First-principles data

We ran r2SCAN+rVV10 on the reaction Si* + 2 Al(CH3)3(g) → [2 Al in Si's place, with 2 CH3 adsorbed]* + Si(CH3)4(g) at a top Si atom (originally bonded to 4 O) on a-SiO2, 1.4 free OH per square nanometre (A = 1.45 nm² per surface cell) (remark: not checked against measurements; a state may be metastable; another Si also takes a fifth neighbour, which the equation doesn't show; one patch of a glass that a learned potential made; the site is in a strained three-membered ring; the surface is metastable, as it has a lower form) and found that its reaction energy of the conversion is -5.16 eV.
When the recoil ejection of F from the surface of fluorinated α-Al2O3(0001) (5.1 terminal + 5.1 bridging F nm⁻²) (single trajectory, F bonded to 3 Al atoms of the slab and 2.33 Å lower than the highest atom, given 14.99 eV of kinetic energy along the outward normal, 1.37 nm² supercell, T = 0 K) is calculated with r2SCAN molecular dynamics, the maximum restoring force on the F atom is 7.01 eV/Å, the fluorine height increase Δh at peak force is 1.43 Å, the outgoing angle θ_out measured from the normal as the F gets clear of the surface is 28 °, the parallel kinetic energy E_∥ of F on clearing the surface is 0.36 eV, the lattice kinetic energy as the departing F atom clears the slab is 2.62 eV and the maximum atomic displacement in the slab as the F atom clears the surface is 2.59 Å.
We ran r²SCAN on an In atom (bonded to 6 O; 3.49 Å from the defect) at interstitial H (charge -1; as a hydroxyl; nearest metals Ga at 2.3 Å, In at 2.4 Å, In at 2.5 Å, In at 2.7 Å and In at 2.8 Å) in In-Ga-O in the amorphous phase (In:Ga at. ratio 2:1) (remark: such values missed their lab check, which had only other elements; a learned potential made the glass; it may ionize in a larger cell; metals trap two of the electrons, and in HSE06 such forms are almost never as stable as charge +1) and found that its ¹¹⁵In quadrupolar coupling constant C_Q is -204 MHz and its EFG asymmetry parameter η is 0.68.
When an O atom (bonded to 1 In and 2 Ga at 1.83 to 2.20 Å) in In-Ga-O in the amorphous phase (In:Ga at. ratio 1:1) (defect-free, melt-quenched sample 8) is calculated with LAK on r2SCAN geometries (remark: such values missed their lab check; a learned potential made the glass), the ¹⁷O quadrupolar coupling constant C_Q is 4.45 MHz.
We ran r2SCAN+rVV10 on one CO molecule in amorphous GeS2 (at one cell's lowest site, centred 3.04 Å from the nearest atom of the undisturbed glass, closest contact O to S 3.13 Å, at rest) (remark: a learned potential made the glass) and found that its net AIM charge on the molecule is -0.06 e, its intramolecular bond length is 1.138 Å, its largest single-atom displacement of the glass network is 0.37 Å and its deformation energy of the glass is 0.06 eV.
We ran r2SCAN+rVV10//rev-vdW-DF2 on gaseous CuC7H12N3 in the saturated vapor over solid Cu2(C7H12N3)2 (C7H12N3 has SMILES C1CN=C2[N-]CCCN2C1) (molecular solid crystallizing in P21/c, primitive cell containing 2 formula units) (remark: the same calculation in rev-vdW-DF2 missed its lab check on differences between like compounds; melting and decomposition are ignored) and found that its mole fraction at the temperature giving a vapor pressure of 1 Torr is 2.7e-13.
When CH3C(O)CHC(CH2)O* + O* → CH2C(O)CHC(CH2)O* + OH* on Rh(100) is calculated with harmonic transition-state theory on RPBE//rev-vdW-DF2 (remark: a lower path, on which other bonds change too, may exist), the log10 of the forward rate constant in s⁻¹ at 200 °C, per site at unit coverages is 6.5, the log10 of the forward rate constant in s⁻¹ at 300 °C, per site at unit coverages is 7.6, the log10 of the forward rate constant in s⁻¹ at 400 °C, per site at unit coverages is 8.4 and the common logarithm of the rate constant of the back reaction in s⁻¹ per site, at 300 °C and unit coverages is 4.0.
We ran optB88-vdW//rev-vdW-DF2 on the reaction Al(CH3)2Cl* → Al(CH3)Cl* + CH3* on Al/Ni-terminated NiAl(110) precovered with 3.0 (EtCp) per nm² (1.64 nm² cell) (remark: the same calculation in rev-vdW-DF2 missed its lab check on clean surfaces' barriers; it binds differently on the clean surface; the clean surface's cell may differ in width) and found that its ΔΔE_TS (covered − clean, each vs. gas phase) is 1.47 eV.